Simulation summary

With r2SCAN meta-GGA, we obtain for Cu2AuSiSe4 (space group I-42m) (remark: metallic, and in good metals electrons carry most of the heat) a K/μ of 3.39, a longitudinal sound velocity of 3.98 km/s, a v_t of 1.83 km/s, a mean acoustic wave velocity of 2.06 km/s, a T_Debye of 220 K and a lower limit of lattice thermal conductivity of 0.55 W m⁻¹ K⁻¹.
With r2SCAN meta-GGA, we obtain for Sr2Au3InAl4 (space group P-4m2, No. 115) (remark: metallic, and in good metals electrons carry most of the heat) a K/μ of 2.29, a longitudinal sound velocity of 4.01 km/s, a v_t of 2.10 km/s, a mean acoustic wave velocity of 2.35 km/s, a T_Debye of 250 K and a lower limit of lattice thermal conductivity of 0.58 W m⁻¹ K⁻¹.
With r2SCAN meta-GGA, we obtain for GdMn2Ge2 (space group I4/mmm, No. 139) (remark: metallic, and in good metals electrons carry most of the heat) a K/μ of 1.58, a longitudinal sound velocity of 4.51 km/s, a v_t of 2.64 km/s, a mean acoustic wave velocity of 2.93 km/s, a T_Debye of 331 K and a lower limit of lattice thermal conductivity of 0.78 W m⁻¹ K⁻¹.
Calculations on LaNiAl6 (space group P4/mmm, No. 123) with r2SCAN meta-GGA (remark: metallic, and in good metals electrons carry most of the heat) yield a K/μ of 1.44, a longitudinal sound velocity of 6.60 km/s, a v_t of 3.96 km/s, a mean acoustic wave velocity of 4.38 km/s, a T_Debye of 493 K and a lower limit of lattice thermal conductivity of 1.2 W m⁻¹ K⁻¹.